Simulation summary

r²SCAN on r²SCAN+rVV10 geometries predicts that a surface Mo atom (bonded to 10 Mo, and to C of the adsorbate; level with the adsorbate-free surface's top heavy atom; one of 3 alike) beside intact adsorbed CH3 on clean Mo(110) (surface coverage 0.89 nm⁻²) has a Bader charge of Mo (ground state) of 0.13 e, a Bader charge of Mo (with the core hole, counting its charge) of -0.31 e and a range of the initial-state Mo 3d5/2 shifts over the like atoms (highest less lowest) of 0.06 eV.